Computed values

r2SCAN predicts that AlAsO4 (P2/c) has a lattice thermal conductivity along a at 300 K by the Boltzmann equation in r2SCAN of 26.78 W/(m K), a lattice thermal conductivity along b at 300 K by the Boltzmann equation in r2SCAN of 22.13 W/(m K), a lattice thermal conductivity along c at 300 K by the Boltzmann equation in r2SCAN of 29.33 W/(m K), a free path beyond which half of the heat is carried at 300 K by the Boltzmann equation in r2SCAN of 67.5 nm, a mean lattice thermal conductivity with one isotope of each element at 300 K by the Boltzmann equation in r2SCAN of 26.19 W/(m K) and a share of the heat-carrying phonons' scattering that is by four-phonon collisions at 300 K by the Boltzmann equation in r2SCAN of 2.0 %. r2SCAN+rVV10 gives In2GeTe (I-42d) a lattice thermal conductivity along a at 300 K by the Boltzmann equation in r2SCAN of 5.63 W/(m K), a lattice thermal conductivity along b at 300 K by the Boltzmann equation in r2SCAN of 5.63 W/(m K), a lattice thermal conductivity along c at 300 K by the Boltzmann equation in r2SCAN of 4.90 W/(m K), a free path beyond which half of the heat is carried at 300 K by the Boltzmann equation in r2SCAN of 96.4 nm, a mean lattice thermal conductivity with one isotope of each element at 300 K by the Boltzmann equation in r2SCAN of 5.45 W/(m K) and a share of the heat-carrying phonons' scattering that is by four-phonon collisions at 300 K by the Boltzmann equation in r2SCAN of 22.6 %. r2SCAN+rVV10 predicts that Cd2AsI (Pbam) has a lattice thermal conductivity along a at 300 K by the Boltzmann equation in r2SCAN of 0.77 W/(m K), a lattice thermal conductivity along b at 300 K by the Boltzmann equation in r2SCAN of 0.45 W/(m K), a lattice thermal conductivity along c at 300 K by the Boltzmann equation in r2SCAN of 0.97 W/(m K), a free path beyond which half of the heat is carried at 300 K by the Boltzmann equation in r2SCAN of 14.7 nm, a mean lattice thermal conductivity with one isotope of each element at 300 K by the Boltzmann equation in r2SCAN of 0.73 W/(m K) and a share of the heat-carrying phonons' scattering that is by four-phonon collisions at 300 K by the Boltzmann equation in r2SCAN of 26.5 %. r2SCAN gives Mg3N2 (Ia-3) a lattice thermal conductivity along a at 300 K by the Boltzmann equation in r2SCAN of 14.47 W/(m K), a lattice thermal conductivity along b at 300 K by the Boltzmann equation in r2SCAN of 14.47 W/(m K), a lattice thermal conductivity along c at 300 K by the Boltzmann equation in r2SCAN of 14.47 W/(m K), a free path beyond which half of the heat is carried at 300 K by the Boltzmann equation in r2SCAN of 68.5 nm, a mean lattice thermal conductivity with one isotope of each element at 300 K by the Boltzmann equation in r2SCAN of 14.93 W/(m K) and a share of the heat-carrying phonons' scattering that is by four-phonon collisions at 300 K by the Boltzmann equation in r2SCAN of 1.7 %.